We ran RPBE//r²SCAN+rVV10 on the reaction NiI2* → NiI2(g) at the added Ni atom (originally bonded to 4 Cl) on NiCl$_2$ (10$\bar{1}$4) with one NiCl$_2$ unit added (1.44 nm² surface cell) (remark: not checked against measurements; a lower magnetic state may exist) and found that its desorption energy of the etch product is 0.08 eV.

We ran ωB97M-V//r²SCAN+rVV10 on the reaction Ni(NH3)2* + 2 F* → Ni vacancy + NiF2(NH3)2(g) at a top Ni atom (originally bonded to 5 F) on (110) NiF$_2$ (1.20 nm² surface cell) (remark: not checked against measurements; a structure isn't fully relaxed; another spin state is close in energy) and found that its desorption energy of the etch product is 5.23 eV.

We ran ωB97M-V//r²SCAN+rVV10 on the reaction In(DME)* + 3 F* → In vacancy + InF3(DME)(g) (DME = 1,2-dimethoxyethane) at a top In atom (originally bonded to 6 F) on (01$\bar{1}$2) InF$_3$ (1.17 nm² surface cell) (remark: not checked against measurements) and found that its desorption energy of the etch product is 4.53 eV.

We ran RPBE//r²SCAN+rVV10 on the reaction Hf(CF3COO)2* + 2 F* → Hf vacancy + HfF2(CF3COO)2(g) at a top Hf atom (originally bonded to 6 F; already out on the surface, 6.3 Å from its lattice site) on fluorinated m-HfO$_2$($\bar{1}$11) with 18.3 F/nm² (surface: rebuilt, cell area: 1.31 nm²) (remark: not checked against measurements; the surface has many rebuilt forms, and lower ones may exist; the surface is metastable, as it has a lower form) and found that its desorption energy of the etch product is 0.51 eV.